YSi₂ (P6/mmm)
functional: LDA
wavenumber of the lowest-lying optical phonon at the Brillouin zone centre (negative if imaginary): 124.6 cm⁻¹

rhombohedral WS₂, -1.5% biaxial strain in the (0001) plane
functional: PBE+D3(BJ)
wavenumber of the lowest-lying optical phonon at the Brillouin zone centre (negative if imaginary): 298.8 cm⁻¹

4H-SiC (P6₃mc), -0.5% biaxial strain in the (0001) plane
functional: PBEsol
wavenumber of the lowest-lying optical phonon at the Brillouin zone centre (negative if imaginary): 188.5 cm⁻¹
mean high-frequency relative permittivity: 7.190
lab value: unstrained SiC (4H, P63mc): electronic permittivity = 6.78 (along c)

InGaAsBi (Pmm2)
functional: PET-OMAD-S (machine-learned potential)
wavenumber of the lowest-lying optical phonon at the Brillouin zone centre (negative if imaginary): 37.96 cm⁻¹

cuprite (Cu₂O), +1.5% uniaxial strain along [111]
functional: PBE
wavenumber of the lowest-lying optical phonon at the Brillouin zone centre (negative if imaginary): 65.37 cm⁻¹

RbLiSe (F-43m)
functional: r2SCAN
wavenumber of the lowest-lying optical phonon at the Brillouin zone centre (negative if imaginary): 108.6 cm⁻¹
mean high-frequency relative permittivity: 3.530

ScAlN₂ (P4/mmm), -0.8% biaxial strain in the (110) plane
functional: PBEsol
wavenumber of the lowest-lying optical phonon at the Brillouin zone centre (negative if imaginary): 179.0 cm⁻¹

ZrMoS4 (P-6m2), -2.4% biaxial strain in the (0001) plane
functional: GFN1-xTB (tight binding)
remark: doubtful: it relaxed to a cell whose proportions differ from the given one's by over 8%
wavenumber of the lowest-lying optical phonon at the Brillouin zone centre (negative if imaginary): 23.47 cm⁻¹

AlZrCN (P4/mmm), +1.5% biaxial strain in the (001) plane
functional: PBEsol
wavenumber of the lowest-lying optical phonon at the Brillouin zone centre (negative if imaginary): 77.77 cm⁻¹

TiSe (P6₃/mmc)
functional: vdW-DF-C09
wavenumber of the lowest-lying optical phonon at the Brillouin zone centre (negative if imaginary): 175.1 cm⁻¹

YSc₂InN₄ (P4mm)
functional: MACE-MPA-0 (machine-learned potential)
wavenumber of the lowest-lying optical phonon at the Brillouin zone centre (negative if imaginary): 109.6 cm⁻¹

tetragonal PbTiO3 (P4mm)
functional: PBEsol
wavenumber of the lowest-lying optical phonon at the Brillouin zone centre (negative if imaginary): 89.30 cm⁻¹
mean high-frequency relative permittivity: 7.187
directionally averaged long-wavelength refractive index: 2.681
optical birefringence (extraordinary minus ordinary): -0.109
lab value: electronic permittivity = 7 (300 K), refractive index = 2.75 (tetragonal, at 589 nm)

CoCu₃Al₃ (R3m)
functional: EAM (force field)
remark: doubtful: it relaxed to a cell whose proportions differ from the given one's by over 8%
wavenumber of the lowest-lying optical phonon at the Brillouin zone centre (negative if imaginary): 40.88 cm⁻¹

LiCl (P63mc)
functional: PBE
wavenumber of the lowest-lying optical phonon at the Brillouin zone centre (negative if imaginary): 74.15 cm⁻¹
mean high-frequency relative permittivity: 2.458
lab value: LiCl (phase not stated): electronic permittivity = 2.68 (squared refractive index extrapolated from visible to infinite wavelength)

Hg3SSeTe (Imm2)
functional: PET-OMAD-S (machine-learned potential)
wavenumber of the lowest-lying optical phonon at the Brillouin zone centre (negative if imaginary): 11.32 cm⁻¹

B2 YZn (Pm-3m), -1% biaxial strain in the (111) plane
functional: PBE
wavenumber of the lowest-lying optical phonon at the Brillouin zone centre (negative if imaginary): 152.8 cm⁻¹